DFT results

DD-r2SCAN run on monoclinic HfO2 [P21/c], In on Hf's site next to Ta on Hf's site, in its lowest form at each charge (remark: not checked against measurements) finished: charge-state +1 relaxation volume, Fermi level pinned to the valence band edge = -0.5 Å^3, relaxation volume (charge state +1, electron reservoir at the CBM) = 0.8 Å^3
r2SCAN on r2SCAN+rVV10 geometries run on CaMgSi2O6 (amorphous), reaction Mg-O + NH3 → Mg-NH2 + H-O of one molecule with one Mg-O bond, at one 2.1 Å bond picked for a low transition state, with the attacked Mg bonded to 5 O, and the leaving O to 1 Si, 2 Mg and 1 Ca at angles of 94°, 96° and 163° to the bond (remark: not checked against measurements; a learned potential made the glass; other bonds change too; the search is unsure in glasses with a metal) finished: reactant complex energy with respect to the isolated molecule and the empty glass = -0.20 eV
r2SCAN+rVV10//rev-vdW-DF2 run on surface reaction Hf(N(CH3)2)(NH2)(ads) → Hf(NH2)(ads) + N(CH3)2(ads) on HfN(100), Hf/N-terminated (remark: the same calculation in rev-vdW-DF2 missed its lab check) finished: Ea from the adsorbed reactant = 1.84 eV
PBE0-D3(BJ)//ωB97X-D3(BJ) run on the gas-phase dissociative ionization e⁻ + BMe2Ph → BMePh + CH3⁺ + 2 e⁻ (remark: not checked against measurements) finished: 0 K thermochemical limit for the reaction = 14.29 eV
r2SCAN+rVV10 run on amorphous Nb2O5, one N2 molecule, at one cell's lowest site, centred 2.4 Å from the nearest atom of the undisturbed glass, closest contact N to O 2.61 Å, at rest (remark: a learned potential made the glass) finished: highest harmonic vibrational wavenumber of the guest in the rigid glass = 2490 cm-1, harmonic wavenumber ν̃ of the 2nd highest guest mode in a rigid glass matrix = 230 cm-1, 3rd highest harmonic normal-mode frequency of the gas species with the glass network fixed = 220 cm-1, 4th highest harmonic normal-mode frequency of the gas species with the glass network fixed = 210 cm-1, 5th highest harmonic normal-mode frequency of the gas species with the glass network fixed = 150 cm-1, 6th highest harmonic normal-mode frequency of the gas species with the glass network fixed = 90 cm-1
rev-vdW-DF2 run on the reaction MoCl5* → MoCl4* + Cl* on Si-terminated Mo3Si(110) precovered with 17.7 Mo per nm², 1.35 nm² cell (remark: this method missed its lab check on clean surfaces' barriers; a reactant or product has no intact minimum; the clean surface's value is doubtful; further bonds break past the saddle) finished: ΔETS relative to the clean surface (gas-phase reference for both) = -4.53 eV
DFT-r2SCAN run on amorphous Ga-Zn oxide (Ga:Zn = 2:1), O atom (bonded to 3 Ga; 2.82 Å from the defect) at an O vacancy with one H 3.4 Å away (charge +1; as H on metal; the missing O was bonded to 2 Ga and 1 Zn; the metals nearest to the vacant site are Ga at 1.7 Å, Ga at 2.0 Å, Zn at 2.1 Å, Ga at 3.3 Å and Zn at 3.4 Å) (remark: not checked against measurements; a learned potential made the glass; without the cell's charged background, about 0.2 eV higher per unit of positive charge; with the core hole its sign may differ) finished: O 1s XPS binding energy shift (initial-state approximation) referenced to the mean of all O sites in the defect-free film = -0.11 eV, O 1s BE shift (initial state only, same atom, defective minus pristine) = -0.48 eV
DFT-HSE06 run on luzonite Ga0.75Al0.25As [P-43m], Mn interstitial defect, ordered alloy (remark: a lower state may be missing; less sure for a partly filled d or f shell; this method missed its lab check) finished: E(2+/1+) - E_VBM = 1.25 eV, E_CBM - E(2+/1+) = 0.43 eV
rev-vdW-DF2 run on α-cristobalite SiO2(101) with 4.9 single silanols per nm², band of the Si-O stretch of OH bonded to Hf and Si (one mode per cell) at the reacting site after the step O-HfBr3* + H → O-HfBr2* + HBr (earlier: HfBr4 binds at O-H and loses Br as HBr), 1.6 nm² cell (remark: not checked against measurements; the product may have lower forms; less sure, as it couples to atoms that were held) finished: IR intensity per cell with the field normal to the surface = 38 km/mol
DFT-PBEsol run on ZrSiO4 [I41/amd], In migration by the interstitial mechanism, path: the lowest for long-range travel along one line, charge +1 (remark: not checked against measurements) finished: activation barrier for hopping = 0.12 eV, migration volume (positive if pressure raises the barrier) = -0.2 Å^3, strain derivative of the migration barrier for biaxial strain in the (001) plane (tensile positive) = 11 meV/%, strain derivative of the migration barrier for uniaxial stress along [100] (tensile strain positive) = 5 meV/%
r2SCAN ΔSCF on r2SCAN+rVV10 geometries run on hydroxylated α-Al2O3(0001) termination with 15.3 μ-OH/nm², Co atom (in C5H5Co; bonded to 5 C, and to 3 O of the surface) of the adsorbed product of the step O-H* + CoCp2 → O-Co(C5H5)* + CpH, at a coverage of 0.73/nm² (remark: its lab check passed, but had no case like this; the program warned about the relaxation's electronic state; its calibration, in a metal, may not carry over; the product may have lower forms; less sure, as electrons probably drifted into a level that the hole pulls down; about the mean of a spin-split line; functionals disagree widely; less sure for a transition metal in a compound) finished: Co 2p3/2 core ionization energy (relative to the vacuum level of the surface with no adsorbate, calibrated using one experimental peak) = 784.17 eV
RPBE//rev-vdW-DF2 run on reaction Rh(CH2CHCHCH2)(Cp)* → Rh(CH2CHCHCH2)* + (Cp)* on Rh(211) precovered with 7.9 O per nm², slab cell with a surface area of 1.78 nm² (remark: the layer rearranges into a higher form than its reference, and a lower one may exist; the saddle is mainly another motion than the bond's breaking) finished: TS energy vs. gas-phase reactant = 1.13 eV
DFT-HSE06 run on bixbyite In2O3 [Ia-3], N on O's site next to Ti on In's site, in its lowest form at each charge (remark: not checked against measurements) finished: ε(+2/0) − E_VBM at ΔV/V = -1.5% (hydrostatic) = 1.751 eV, ε(+2/0) − E_VBM at ΔV/V = +1.5% (hydrostatic) = 1.813 eV, charge transition level ε(+2/0) relative to the VBM at -2% biaxial strain in the (001) plane, most favorable defect orientation = 1.755 eV, charge transition level ε(+2/0) relative to the VBM at +2% biaxial strain in the (001) plane, most favorable defect orientation = 1.828 eV, (+2/0) charge transition level above the VBM at -1% strain under uniaxial stress along [110], most favorable defect orientation = 1.786 eV, (+2/0) charge transition level above the VBM at +1% strain under uniaxial stress along [110], most favorable defect orientation = 1.797 eV
DFT-r2SCAN run on Ru [P6_3/mmc], freestanding 1.17 nm thick membrane with (10-10) surface orientation, made, 10 atomic planes, Ru termination top and bottom with bulk-truncated d12 = 0.78 Å, ordered F adsorption on the top side, coverage 8.7 atoms/nm² (remark: magnetic here, unlike the bulk, perhaps spuriously; functionals differ widely on its moments) finished: maximum atomic magnetic moment = 0.48 μB, lowest site magnetic moment (largest moment taken as positive) = -0.43 μB, signed sum of atomic magnetic moments in the 11-atom cell = 0.26 μB
r2SCAN ΔSCF on r2SCAN+rVV10 geometries run on bare TiN(100), Cl atom (in Cl2Ti; bonded to Ti, and to Ti of the surface; one of 2 alike) of the adsorbed product of the step TiCl3* → TiCl2* + Cl* (earlier: TiCl4 dissociates at its bond to Cl), coverage 0.86 per nm² (remark: not checked against measurements; the product may have lower forms) finished: BE(Cl 2p3/2) + Φ(adsorbate-free surface) − BE(Cl 2p3/2, Cl bonded to Ti in TiCl4 gas) = -3.90 eV, Cl 2p3/2 BE shift, initial-state part (adsorbate-free surface WF added, reference: Cl bonded to Ti in gas-phase TiCl4) = -1.89 eV, Cl 2p3/2 BE shift due to final-state effects, referenced to Cl bound to Ti in TiCl4 vapor (WF of the adsorbate-free surface added to the BE) = -2.01 eV
r2SCAN with a full core hole run on amorphous multicomponent oxide with In, Ga and Zn cations in a mole ratio of 2:3:1, O atom (neighbours Ga at 1.83 Å (which has 4 O), Ga at 1.88 Å (4 O), In at 2.12 Å (5 O)), quenched sample no. 7, free of defects, convolved with a 1 eV broadening function, energies calibrated on the observed peak of ZnO (remark: not checked against measurements; a learned potential made the glass) finished: peak absorption cross section at the oxygen K edge (1st peak out of 2) = 1.10 Mb, O K-edge absorption cross section at the 2nd of 2 peaks = 1.43 Mb
DFT-r2SCAN run on 4H-SiC [P63mc], Ge on Si's site next to Mg on Si's site, on the hexagonal site of Si and the quasi-cubic site of Si, net spin 3 μB at charge +1 and 2 μB at charge 0 (remark: the pair isn't bound at some charges; such values missed their lab check) finished: ΔE_rel at q = +1, initial geometry q = 0 = 0.19 eV, electron–phonon coupling strength (Huang–Rhys factor) in charge state +1, from the geometry of charge state 0 = 2.7, effective phonon energy ħΩ in charge state +1, along the +1/0 configuration coordinate = 52 meV, ΔE_rel at q = 0, initial geometry q = +1 = 0.18 eV, electron–phonon coupling strength (Huang–Rhys factor) in charge state 0, from the geometry of charge state +1 = 2.5, effective phonon energy ħΩ in charge state 0, along the +1/0 configuration coordinate = 53 meV
r2SCAN on HSE06 geometries run on MgO, Ni atom occupying a Mg lattice site, charge 0, spin 1, about Oh symmetry, nucleus: Mg with 6 O at 2.10 Å, 4.21 Å from the atom with the most spin, mean of 6 alike (remark: the isotropic part lacks core polarization) finished: isotropic part of the ²⁵Mg hyperfine tensor = -0.96 MHz, anisotropic ²⁵Mg hyperfine coupling constant b (A∥ = a + 2b) = -0.16 MHz
DD-RSH-CAM run on ordered Ga0.25Al0.75P [P-43m], Li atom occupying a Ga lattice site, ordered alloy (remark: a charge may not be stable) finished: E(4+/0) - E_VBM = 0.27 eV, E_CBM - E(4+/0) = 2.19 eV
PBEsol on HSE06 geometries run on amorphous Al2O3 on an amorphous In3GaZn2O8 substrate, O vacancy with added S (charge +4; 1.3 Å into the amorphous In3GaZn2O8 from the interface; nearest its centre are S at 0.0 Å, O at 1.6 Å and O at 1.7 Å) in a stack (remark: atoms' shifts narrowly missed their lab check; one small model of the interface; includes a wider rearrangement of the stack; atoms move off their sites; the passivant doesn't stay bonded at the defect) finished: change in initial-state Al 2p binding energy caused by the defect at one atom 3.0 Å from its centre = 0.91 eV, initial-state O 1s core-level shift (CLS) in binding energy due to the defect for a single atom at 3.1 Å from its centre (lower in value of 2 inequivalent sites there) = 0.75 eV, initial-state O 1s BE shift due to the defect for the atom with the higher of 2 distinct values 3.1 Å from its center = 0.91 eV, change in initial-state O 1s binding energy caused by the defect at one atom 3.3 Å from its centre = 0.88 eV, change in initial-state Ga 2p binding energy caused by the defect at one atom 3.3 Å from its centre = 0.77 eV, change in initial-state Al 2p binding energy caused by the defect at one atom 3.4 Å from its centre = 0.74 eV
HSE06 (relaxed in HSE06) run on interstitial H in amorphous In-Ga-Mg-O with an In:Ga:Mg atomic ratio of 1:1:1, N = 154 atoms, sample 3, EF − E_CBM = 0, with respect to ½H2 (remark: a learned potential made the glass; not checked against measurements) finished: E_f at the most stable site (q = +1) = -0.60 eV, formation energy of the charge -1 defect at its most stable site, with only hydrides counted in the -1 state = 0.44 eV
DFT-r2SCAN run on amorphous In-Ga-Zn oxide (In:Ga:Zn = 3:2:1), O atom (bonded to 1 In and 2 Ga; 2.36 Å from the defect) at an O vacancy (charge +2; the missing O was bonded to 1 In and 2 Ga; nearest metals Ga at 1.7 Å, In at 2.4 Å, Ga at 2.9 Å, Ga at 3.0 Å and In at 3.4 Å) (remark: not checked against measurements; a learned potential made the glass; includes a lasting rearrangement of the glass; without the cell's charged background, about 0.2 eV higher per unit of positive charge; with the core hole its sign may differ) finished: O 1s XPS binding energy shift (initial-state approximation) referenced to the mean of all O sites in the defect-free film = 0.62 eV, O 1s BE shift (initial state only, same atom, defective minus pristine) = 0.21 eV
DFT-HSE06 run on a Ga vacancy near the interface of pseudomorphic Al0.5Ga0.5N on GaN(0001), 3.5 Å into the Al0.5Ga0.5N from interface 2, the N face, (000-1), of GaN against Al0.5Ga0.5N, at a site bonded to 4 N (remark: one site in one model) finished: net spin magnetic moment in charge state -2 = 1 μB, shortest N-N distance across the vacancy in charge state -2 = 3.51 Å, Hirshfeld spin population of the most spin-polarized atom, N, charge state -2 = 0.73 μB
r2SCAN+rVV10 run on H-terminated Ge(110) surface, one H atop each top Ge atom, after Cl substitution of 0.7 H nm⁻², 1.36 nm² slab cell (remark: from a provisional projection) finished: ⟨ICOHP⟩ of Cl–Ge bonds, added Cl bound to 1 Ge = -5.76 eV, ICOBI bond index of the Cl–Ge bonds, averaged over added Cl with Ge coordination number 1 = 0.82